amorphous HfO2 with 6.7 OH per nm², reaction Hf(NEtMe)4 → HfC12H32N4(H)* (in which the surface's O-H bond parts, with what it took from the surface in brackets; Hf(NEtMe)4 = tetrakis(ethylmethylamido)hafnium) at a full inhibitor layer of ethanol (bound by EtOH + OH* → C2H5O* + H2O; 5.9 per nm²), less one molecule per cell,, 1.19 nm² cell, gas at 10 Pa | transition-state theory on optB88-vdW//r²SCAN+rVV10 (remark: not checked against measurements; a product has no bond to the surface, and might desorb; an unconfirmed saddle; crowded by its periodic images; one patch of a glass that a learned potential made; the product can fall back, so it assumes a further step that takes 1 s; with estimated vibrations) | log10(net TOF / s⁻¹) at 150 °C, without competing reactions -10.3 | log10(net TOF / s⁻¹) at 250 °C, without competing reactions -11.8 | log10(net TOF / s⁻¹) at 350 °C, without competing reactions -12.9
bare TiN(100), Mo(CO)6 adsorbed on a full inhibitor layer of butyltrihydroxysilane (bound by Si(nBu)(OH)3 → SiC4H11O3* + ½ H2; 5.6 per nm²), less one molecule per cell,, 1.78 nm² cell, gas at 10 Pa | transition-state theory on optB88-vdW//r²SCAN+rVV10 (remark: not checked against measurements; its electronic state is in doubt; with estimated vibrations) | lg θ_eq for molecular adsorption at 250 °C, with no reactions considered -5.6
Cu (111), bare, reaction Ru(tmm)(CO)3 → Ru(tmm)(CO)2* + CO* (Ru(tmm)(CO)3 = tricarbonyl(trimethylenemethane)ruthenium) at a full inhibitor layer of 1,2,4-triazole (bound by triazole → C2H2N3* + ½ H2; 5.4 per nm²), less one molecule per cell,, 1.48 nm² surface unit cell | optB88-vdW//r²SCAN+rVV10 (remark: not checked against measurements; a spectator ligand has slipped on or left its metal; from a constrained structure, not a true saddle; the inhibitors move aside, over an unknown barrier) | transition-state energy relative to the separated reactants 1.15 eV | activation barrier from the adsorbed state 1.86 eV | ΔE_TS, inhibited minus uninhibited surface, each at its best site 1.19 eV
bare Ru(0001), reaction CoCp(CO)2 → Co(C5H5)(CO)* + CO* (CoCp(CO)2 = dicarbonyl(cyclopentadienyl)cobalt) at a full inhibitor layer of acetic acid (bound by AcOH → C2H3O2* + ½ H2; 7.6 per nm²), 1.57 nm² cell, gas at 10 Pa | transition-state theory on r²SCAN+rVV10 (remark: not checked against measurements; from a constrained structure, not a true saddle; its electronic state is in doubt; the inhibitors move aside, over an unknown barrier; with estimated vibrations) | log10 of the attempt frequency for reaction from the adsorbed state in s⁻¹ at 250 °C 11.6 | common logarithm of the forward reaction rate coefficient (per second, from the adsorbed state) at 250 °C -49.6